Simulation summary

ordered Sn₀.₆₂₅Ge₀.₃₇₅Br₂ (Cm, monoclinic) / r²SCAN+rVV10 / electrons per atom (filled shells, Sn 5s) 2.0 / band centre from the valence band top (filled shells, Sn 5s) -4.96 eV / electrons per atom (filled shells, Sn 5p) 1.5 / electrons per atom (filled shells, Ge 4s) 2.0 / band centre from the valence band top (filled shells, Ge 4s) -6.28 eV / electrons per atom (filled shells, Ge 4p) 1.6
LaMg₂In₃ (P6₃/mmc, hexagonal) / DFT-r2SCAN / electrons per atom (filled shells, La 5d) 2.5 / band centre from the Fermi level (filled shells, La 5d) -1.82 eV / electrons per atom (filled shells, La 4f) 0.1 / band centre from the Fermi level (filled shells, La 4f) -1.00 eV / electrons per atom (filled shells, In 5s) 1.3 / band centre from the Fermi level (filled shells, In 5s) -5.38 eV
BaAlF₅ (barium pentafluoroaluminate) (P2₁2₁2₁, orthorhombic) / DFT-r2SCAN / electrons per atom (filled shells, Ba 5p) 5.9 / band centre from the valence band top (filled shells, Ba 5p) -8.25 eV / electrons per atom (filled shells, Al 3p) 0.5 / band centre from the valence band top (filled shells, Al 3p) -3.14 eV / electrons per atom (filled shells, F 2p) 5.7 / band centre from the valence band top (filled shells, F 2p) -1.55 eV
K₃AcNp₂Se₆ (C2/m, monoclinic) / r²SCAN+rVV10 / electrons per atom (filled shells, Np 5f) 4.2 / band centre from the valence band top (filled shells, Np 5f) -0.61 eV / electrons per atom (filled shells, Se 4p) 4.8 / band centre from the valence band top (filled shells, Se 4p) -2.67 eV
Ti₂TaNb₈ (C2/m, monoclinic) / DFT-r2SCAN / electrons per atom (filled shells, Ti 3d) 2.8 / band centre from the Fermi level (filled shells, Ti 3d) -1.20 eV / electrons per atom (filled shells, Ta 5d) 3.9 / band centre from the Fermi level (filled shells, Ta 5d) -1.73 eV / electrons per atom (filled shells, Nb 4d) 4.3 / band centre from the Fermi level (filled shells, Nb 4d) -1.65 eV
FeSn₃(PO₄)₆ (R3, rhombohedral) / r²SCAN+U / electrons per atom (filled shells, Fe 3d) 5.6 / band centre from the valence band top (filled shells, Fe 3d) -5.21 eV / electrons per atom (filled shells, Sn 5s) 0.6 / band centre from the valence band top (filled shells, Sn 5s) -8.42 eV / electrons per atom (filled shells, Sn 5p) 0.9 / band centre from the valence band top (filled shells, Sn 5p) -5.71 eV
C₁₂H₁₅N₃O (P1̄, triclinic) / r²SCAN+rVV10 / electrons per atom (filled shells, N 2p) 3.6 / band centre from the valence band top (filled shells, N 2p) -5.22 eV
Sr₂LaIr (Amm2, orthorhombic) / r²SCAN+rVV10 / electrons per atom (filled shells, La 5d) 2.4 / band centre from the Fermi level (filled shells, La 5d) -2.09 eV / electrons per atom (filled shells, La 4f) 0.2 / band centre from the Fermi level (filled shells, La 4f) -1.74 eV / electrons per atom (filled shells, Ir 5d) 8.3 / band centre from the Fermi level (filled shells, Ir 5d) -2.13 eV